Simulation summary

compound  system  functional  remark  peak cross-section of the O K-edge absorption (1st of 2 peaks) [Mb]  peak cross-section of the O K-edge absorption (2nd of 2 peaks) [Mb]
InGaZnO4 (amorphous, low density, 5.53 g/cm³)  O atom (neighbours Ga at 1.83 Å (which has 4 O), In at 2.19 Å (6 O), In at 2.21 Å (6 O)), 1 eV broadening applied, energies calibrated with the experimental ZnO peak, for defect-free quenched realization 3 after reorganising to a lower-energy structure  r2SCAN with half a core hole  not checked against measurements; a learned potential made the glass  1.15  0.96